{"formula": "SrPdNpSe3", "sg": "P21/m", "xc": "r2SCAN+rVV10", "states at Fermi level with spin-orbit coupling [per eV per atom]": 0.14}